Calculated properties

compound & space group & system & method & remark & result \\
\hline
tetragonal MnW$_5$Si$_2$ & P$\bar{4}$m2 & - & DFT-PBEsol & - & density 15.16 g/cm³; mean distance to the nearest neighbour 2.462 Å; lattice constant a 4.880 Å; lattice constant c 4.738 Å; mean distance from Mn to its 14 nearest neighbours 2.808 Å; mean distance from W to its 14 nearest neighbours 2.809 Å \\
Ga4N3As & P3m1 & -1.5% biaxial strain in the (10-10) plane & SevenNet-l3i5 (machine-learned potential) & - & volume 13.5 Å³ per atom \\
ZrZnCu4 & F-43m & - & DFT-HSE06 & - & Poisson's ratio (Hill average) 0.297; longitudinal speed of sound in a polycrystal 5.072 km/s; transverse speed of sound in a polycrystal 2.727 km/s; elastic Debye temperature 376.8 K \\
orthorhombic FrNiH & Cmcm & - & DFT-r2SCAN & - & density 6.413 g/cm³; mean distance to the nearest neighbour 2.127 Å; lattice constant a 6.260 Å; lattice constant b 9.884 Å; lattice constant c 4.733 Å; mean distance from the Ni site to its 2 nearest neighbours 1.590 Å \\
V7Cr & I4/mmm & - & DFT-r2SCAN & - & volume 13.0 Å³ per atom \\
triclinic Cd$_2$Mg$_3$ZnS$_6$ & P1 & - & DFT-HSE06 & - & volume 23.1 Å³ per atom \\
Sn3SiS8 & P-4 & - & DFT-r2SCAN & - & formation energy -0.51 eV per atom \\
cubic Cd$_6$ZrO$_8$ & Fm$\bar{3}$m & - & MACE-MPA-0 (machine-learned potential) & - & longitudinal speed of sound in a polycrystal 4.917 km/s; transverse speed of sound in a polycrystal 2.467 km/s; elastic Debye temperature 337.8 K \\
cubic Zn$_2$PbO$_4$ & Fd$\bar{3}$m & - & SevenNet-0 (machine-learned potential) & - & volume 12.8 Å³ per atom \\
tetragonal Y$_2$SiAlC & P4/mmm & - & PET-OMat-S (machine-learned potential) & - & elastic constant C44 54.24 GPa; Poisson's ratio (Hill average) 0.260; longitudinal speed of sound in a polycrystal 6.183 km/s; transverse speed of sound in a polycrystal 3.520 km/s; elastic Debye temperature 437.2 K \\
trigonal NaKTa$_2$S$_4$ & P$\bar{3}$m1 & - & DFT-HSE06 & doubtful: it includes the strain energy of another functional's geometry & formation energy -1.28 eV per atom \\
orthorhombic Cs$_2$CaTe$_2$ & Ibam & - & revTPSS & doubtful: it includes the strain energy of another functional's geometry & formation energy -1.33 eV per atom \\
trigonal In$_3$Sb$_2$ & P$\bar{3}$m1 & - & DFT-PBEsol & - & lowest optical phonon at the zone centre (negative if imaginary) 53.08 cm⁻¹ \\
tetragonal Ti$_3$NbPt$_2$ & P4/mmm & - & DFT-PBEsol & - & volume 15.7 Å³ per atom \\
ZnCdHgSe2Te & Cm & - & r²SCAN+rVV10 & - & volume 28.3 Å³ per atom \\
tetragonal MgYScNi$_2$ & I$\bar{4}$m2 & in the unit cell of MgYScPt$_2$ & PBEsol+DMFT & - & largest lasting moment of a d shell in the paramagnet 0.049 μB; largest instantaneous moment of a d shell 0.987 μB; mass enhancement of the quasiparticles 1.119 \\